DFT results

| formula | symmetry | system | theory | remark | result |
|---|---|---|---|---|---|
| Ba3InS4Cl | I4/mcm | neutral O interstitial, 36-atom cell | HSE06 hybrid DFT | - | computed maximum gap around the Fermi energy 3.914 eV; computed energy gap between occupied and unoccupied states 3.914 eV |
| O6ScSr2Ta | C2/m, No. 12 | Mo dopant on a Ta site (MoTa), sublattice concentration 1/4 | r2SCAN meta-GGA | - | substitution energy 4.06 eV |
| HgO3Zn2(010) slab | Fdd2, No. 43 | 5.1 Å thin film | BEEF-vdW | - | E_vac − E_VBM 6.00 eV |
| As2CsRu2(101) slab | I4/mmm, No. 139 | 3.9 Å thin film | HSE06 hybrid DFT | doubtful: it includes the strain energy of another functional's geometry | specific surface energy 1.06 J/m² |
| CrCuAl | P4/nmm | neutral Cu-on-Al antisite, 24-atom cell | r2SCAN meta-GGA | doubtful: the cells may be in different spin or electronic states, so their differences needn't come from the stated change | mean radial displacement of the defect's first coordination shell (positive outward) -0.015 angstrom; maximum displacement of a host atom from its unrelaxed position 0.105 angstrom |
| Cu4InSc | F-43m, No. 216 | Ag dopant on a Cu site (AgCu), sublattice concentration 1/16 | r²SCAN+rVV10 | - | substitution energy 0.50 eV |
| Ir2Cu3 | R-3m | - | GGA-PBEsol | - | V/N 12.7 Å3/atom |
| WPd12 | Im-3 | (001) surface, 7.3 Å film | BLYP | doubtful: it includes the strain energy of another functional's geometry | specific surface energy 1.14 J/m² |
| L12 TaCo3 | Pm-3m | V substituting for Ta, 1 in 8 | r2SCAN meta-GGA | - | substitution energy 0.41 eV |
| Ga5Al3N6As2 | P3m1 | neutral N vacancy (site 3 of 6), 48-atom cell | GGA-PBEsol | - | average DOS within approximately ±0.4 eV of the Fermi level 0.187 states/eV per atom |
| Ge3NZr5 | P6_3/mcm, No. 193 | neutral Zr-on-Ge antisite (ZrGe), supercell of 36 atoms | GGA-PBEsol | - | average DOS within approximately ±0.4 eV of the Fermi level 0.496 states/eV per atom |
| O10SrV4 | P-1, No. 2 | Na dopant on a vanadium site (Na_V) (site 2 of 4), sublattice concentration 1/8 | r2SCAN meta-GGA | - | computed maximum gap around the Fermi energy 0.727 eV; computed energy gap between occupied and unoccupied states 0.603 eV |